Calculated properties

Crystal & Space group & System & Functional & Remark & Result \\
\hline
R-Nb2O5 & C2/m & (110) surface, 11.0 Å film & GGA-PBE & doubtful: it includes the strain energy of another functional's geometry & surface energy per unit area 0.54 J m⁻² \\
GaAlO$_3$(11$\bar{2}$0) slab & R$\bar{3}$ & film 9.9 angstroms in thickness & GGA-PBE & - & average nearest-neighbour interatomic distance 1.864 Å; film thickness measured between the outermost atomic centers 9.434 Å; smallest interatomic separation 1.767 Å \\
Hf$_3$Zr$_3$N$_6$SO$_2$ & Cm & - & r²SCAN & - & mass density 8.349 g/cc; average nearest-neighbour interatomic distance 2.158 Å; lattice constant a 13.93 Å; lattice parameter b 3.306 Å; cell parameter along the c axis 8.362 Å; angle β between the conventional lattice vectors a and c 98.72 ° \\
In$_2$Al$_8$P$_5$Sb$_4$As & Cm & - & rSCAN & doubtful: it includes the strain energy of another functional's geometry & mixing energy relative to In$_2$Al$_8$P$_5$Sb$_5$ and In$_2$Al$_8$P$_5$As$_5$ in the Cm structure 7.224 meV atom⁻¹ \\